MnBaO2S in P4/mmm | RPBE | volume per atom 16.4 A^3/atom
Ga6PN5 in P31m | DFT-PBEsol | mh* (harmonic average over directions) 0.395 m_0 | G_VRH 90.77 GPa | E_Hill 229.2 GPa | single-crystal elastic constant C11 290.7 GPa | single-crystal elastic constant C12 107.3 GPa
BeO in F-43m, +0.8% biaxial strain in the (111) plane | PBE0@PBE | computed VBM–CBM gap 9.29 eV; vs lab value: unstrained BeO (wurtzite, P63mc): band gap = 10.5 eV (approximate value)
aluminum thiophosphate (AlPS4) in P-42c, +2% biaxial strain parallel to (001) | PBE+D3(BJ) (remark: without LO-TO splitting) | highest-frequency Γ mode without LO–TO splitting 574 cm-1
In3Pt3BC in Amm2 | DFT-PBE | computed VBM–CBM gap 0.00 eV
NiPtSi2 in Pmc2_1, -1.5% biaxial strain parallel to (100) | SevenNet-l3i5 (machine-learned potential) | volume per atom 13.5 A^3/atom
TiZrEu2O6 in P4/mmm | DFT-PBEsol | E_form -3.27 eV atom⁻¹
MoWTe4 in P-6m2, +1.5% biaxial strain parallel to (0001) | hybrid DFT (HSE06) | computed VBM–CBM gap 1.05 eV